We ran rev-vdW-DF2 on the elementary step Mo(PF3)5* → Mo(PF3)4* + PF3* over Mo/Si-terminated MoSi2(110) (tetragonal phase) (remark: this method missed its lab check; only an estimate, as no saddle converged) and found that its activation energy from the adsorbed reactant is 0.10 eV. When NH3(ads) → NH2(ads) + H(ads) on MeCp-covered Rh(211) (1.7 MeCp/nm²) (supercell area of 1.78 nm²) is calculated with RPBE//rev-vdW-DF2 (remark: the layer has a lower arrangement that the search missed), the activation energy from the adsorbed reactant is 1.36 eV and the reverse barrier referenced to the products adsorbed separately is 1.81 eV. We ran optB88-vdW//rev-vdW-DF2 on the reaction (CH3)3CNH2* → CH3C(CH2)(CH3)NH2* + H* on Ru(0001) precovered with 2.5 acac per nm² (1.59 nm² cell, acac: acetylacetonate) (remark: the same calculation in rev-vdW-DF2 missed its lab check on clean surfaces' barriers) and found that its activation energy from the adsorbed reactant is 0.37 eV. When the reaction AlCpCl2* → AlCl2* + (Cp)* on Al/Rh-terminated RhAl(110) is calculated with r²SCAN+rVV10//rev-vdW-DF2 (remark: the same calculation in rev-vdW-DF2 missed its lab check; an adsorbate's ring lies on the surface, and has nearly left its metal), the activation energy from the adsorbed reactant is 0.41 eV. We ran rev-vdW-DF2 on bond scission in HfF2* yielding HfF* + F* on Si-terminated HfSi(210) (axes chosen so that b < c < a) (remark: this method missed its lab check; the barrier may be too low, as DFT didn't follow the whole path) and found that its activation energy from the adsorbed reactant is 1.61 eV. We ran rev-vdW-DF2 on BF2* dissociation to BF* + F* at the (111) surface of platinum (remark: this method missed its lab check) and found that its activation energy from the adsorbed reactant is 1.36 eV. When the reaction Ti(N(CH3)2)2Cl2* → Ti(N(CH3)2)Cl2* + N(CH3)2* on Al-terminated Al3Ti(110) precovered with 17.1 H per nm² (supercell area of 1.4 nm²) is calculated with rev-vdW-DF2 (remark: this method missed its lab check on clean surfaces' barriers; the layer rearranges into a higher form than its reference, and a lower one may exist; the search may have missed a lower arrangement of the layer), the activation energy from the adsorbed reactant is 0.58 eV, the ETS − E(gas-phase reactant) is -0.75 eV and the ΔETS relative to the clean surface (gas-phase reference for both) is 0.76 eV. When the reaction MoH2(EtCp)2* → MoH2(cyclo[C(CHCH3)CHCHCHCH])(EtCp)* + H* on Mo(110) precovered with 9.1 NH per nm² (supercell area of 1.75 nm²) is calculated with r²SCAN+rVV10//rev-vdW-DF2 (remark: the same calculation in rev-vdW-DF2 missed its lab check on clean surfaces' barriers; the layer rearranges into a higher form than its reference, and a lower one may exist; an adsorbate's ring lies on the surface, and has nearly left its metal; the layer has a lower arrangement that the search missed), the activation energy from the adsorbed reactant is 0.53 eV. We ran r²SCAN+rVV10//rev-vdW-DF2 on the reaction CH2C(CH2)N* → CH2C(CH)N* + H* on Ni/Si-terminated NiSi(010) (axes b < a < c) (remark: the same calculation in rev-vdW-DF2 missed its lab check; the surface itself rearranges) and found that its activation energy from the adsorbed reactant is 1.24 eV. When the decomposition Si(CH3)2(CHCH2)* → Si(CH3)2* + CH2CH* on θ-CuAl2(101) with Al/Cu termination is calculated with r²SCAN+rVV10//rev-vdW-DF2 (remark: the same calculation in rev-vdW-DF2 missed its lab check), the activation energy from the adsorbed reactant is 0.30 eV. When dissociation of adsorbed CH2CC into CHCC* and H* on Al-terminated ZrAl3(110) (D0₂₃ structure) is calculated with RPBE//rev-vdW-DF2, the activation energy from the adsorbed reactant is 1.32 eV. We ran r²SCAN+rVV10//rev-vdW-DF2 on the reaction Si3H8* → SiH3SiH2* + SiH3* on Ni-terminated δ-Ni2Si(100) (axes b < a < c) precovered with 5.7 CO per nm² (supercell area of 1.05 nm²) (remark: the same calculation in rev-vdW-DF2 missed its lab check on clean surfaces' barriers; the layer rearranges into a higher form than its reference, and a lower one may exist; it may split as it lands; the barrier may be too high, as the path starts above the reactants' lowest state) and found that its activation energy from the adsorbed reactant is 0.91 eV. When bond cleavage in CH3CH2OH* yielding CH3CH2O* and H* on the (111) facet of Ir after preadsorption of 1.9 C5H4Et per nm² (supercell area of 1.61 nm²) is calculated with RPBE//rev-vdW-DF2, the activation energy from the adsorbed reactant is 1.14 eV and the reverse barrier referenced to the products adsorbed separately is 0.76 eV. We ran r²SCAN+rVV10//rev-vdW-DF2 on *CH3CCH → *CH2CCH + *H on the Hf/N-terminated HfN(100) facet (remark: the same calculation in rev-vdW-DF2 missed its lab check) and found that its activation energy from the adsorbed reactant is 1.06 eV and its ETS − E(gas-phase reactant) is -1.04 eV. When the reaction CoCp(CO)2* → Co(cyclo[CCHCHCHCH])(CO)2* + H* on Si-terminated CoSi2(111) precovered with 3.4 (Cp) per nm² (supercell area of 1.49 nm²) is calculated with r²SCAN+rVV10//rev-vdW-DF2 (remark: the same calculation in rev-vdW-DF2 missed its lab check on clean surfaces' barriers; the barrier may be far too high, as the path may not begin at the reactant's lowest pose; the surface itself rearranges; the layer rearranges into a higher form than its reference, and a lower one may exist; the search may have missed a lower arrangement of the layer), the activation energy from the adsorbed reactant is 1.84 eV and the ETS − E(gas-phase reactant) is 1.07 eV. When the reaction CH2NH2* → CHNH2* + H* on Al-terminated NiAl(100) is calculated with rev-vdW-DF2 (remark: this method missed its lab check), the activation energy from the adsorbed reactant is 1.53 eV. We ran optB88-vdW//rev-vdW-DF2 on Zn(C2H5)2* → Zn(C2H5)* + C2H5* on W(110) (remark: the same calculation in rev-vdW-DF2 missed its lab check; it probably has a faster way to split) and found that its activation energy from the adsorbed reactant is 0.00 eV and its ETS − E(gas-phase reactant) is -1.80 eV. When the SiBr2I2* → SiBr2I* + I* elementary reaction on Si-terminated ZrSi2 ((021) facet, axes c < a < b) is calculated with RPBE//rev-vdW-DF2 (remark: the reactant is unbound in this method, so this means little), the activation energy from the adsorbed reactant is 0.04 eV. We ran RPBE//rev-vdW-DF2 on the reaction SiH3CH3* → SiH2CH3* + H* on Si-terminated NbSi2(10-12) precovered with 5.2 I per nm² (1.53 nm² cell) (remark: the surface itself rearranges; an adsorbed state may be short-lived; the layer rearranges into a higher form than its reference, and a lower one may exist; the reactant is unbound in this method, so this means little) and found that its activation energy from the adsorbed reactant is 0.25 eV. When the reaction Al(CH3)2Cl* → Al(CH3)Cl* + CH3* on Al-terminated Ni2Al3(10-11) is calculated with rev-vdW-DF2 (remark: this method missed its lab check), the activation energy from the adsorbed reactant is 0.23 eV and the ETS − E(gas-phase reactant) is -1.48 eV. We ran RPBE//rev-vdW-DF2 on the reaction AlH3(N(CH3)3)* → AlH2(N(CH3)3)* + H* on Al-terminated RuAl(100) precovered with 5.6 Cl per nm² (supercell area of 1.07 nm²) (remark: the search may have missed a lower arrangement of the layer) and found that its activation energy from the adsorbed reactant is 0.68 eV and its ΔETS relative to the clean surface (gas-phase reference for both) is -0.91 eV. We ran RPBE//rev-vdW-DF2 on CC(O)CHC(CF2)O* → CC(O)CHC(CF)O* + F* on η2-CuAl(001) (Al/Cu-terminated, axis convention b < c < a) (remark: the surface itself rearranges) and found that its activation energy from the adsorbed reactant is 0.28 eV. When bond scission SiHCl3* → SiHCl2* + Cl* on Ru/Si-terminated CsCl-structure RuSi(110) bearing 16.5 Ru per nm² (supercell area of 0.97 nm²) is calculated with optB88-vdW//rev-vdW-DF2 (remark: the same calculation in rev-vdW-DF2 missed its lab check on clean surfaces' barriers; the program warned about an electronic state; an adsorbed state may be short-lived; it may split as it lands; the saddle is mainly another motion than the bond's breaking; further bonds break past the saddle), the activation energy from the adsorbed reactant is 0.10 eV. When the reaction Co(iPr-dad)2* → Co(CH3CH(CH3)NCHCNCH(CH3)CH3)(iPr-dad)* + H* on Co/Si-terminated CoSi(100) precovered with 0.6 iPr-dad per nm² (1.56 nm² cell, iPr-dad: 1,4-diisopropyl-1,4-diazabutadiene) is calculated with optB88-vdW//rev-vdW-DF2 (remark: the same calculation in rev-vdW-DF2 missed its lab check on clean surfaces' barriers), the activation energy from the adsorbed reactant is 0.63 eV and the ΔETS relative to the clean surface (gas-phase reference for both) is -0.19 eV. We ran rev-vdW-DF2 on the reaction CCCC* → 2 C2* on Sc/Si-terminated ScSi(010) (axes c < a < b) (remark: this method missed its lab check) and found that its activation energy from the adsorbed reactant is 0.71 eV. We ran RPBE//rev-vdW-DF2 on the dissociation of adsorbed Mo(NH2)(CO)4 into adsorbed Mo(NH)(CO)4 and H on Mo/N-terminated β-Mo2N(001) (remark: a ligand is bound by another atom than usual; the barrier may be far too high, as the path may not begin at the reactant's lowest pose) and found that its activation energy from the adsorbed reactant is 1.77 eV. When Si2H6* scission to SiH3SiH2* + H* on Si-terminated IrSi (011) (axis convention b < a < c) precovered by 8.9 Cl nm⁻² (supercell area of 1.57 nm²) is calculated with optB88-vdW//rev-vdW-DF2 (remark: the same calculation in rev-vdW-DF2 missed its lab check on clean surfaces' barriers), the activation energy from the adsorbed reactant is 0.75 eV, the reverse barrier referenced to the products adsorbed separately is 1.88 eV and the ETS − E(gas-phase reactant) is 0.32 eV. We ran rev-vdW-DF2 on the dissociation CH3* → CH2* + H* on the mixed Al/Sc-terminated Al3Sc(111) surface precovered with 8.6 CH3 per nm² (supercell area of 1.16 nm²) (remark: this method missed its lab check on clean surfaces' barriers) and found that its activation energy from the adsorbed reactant is 1.14 eV, its reverse barrier referenced to the products adsorbed separately is 1.23 eV and its ΔETS relative to the clean surface (gas-phase reference for both) is 0.88 eV.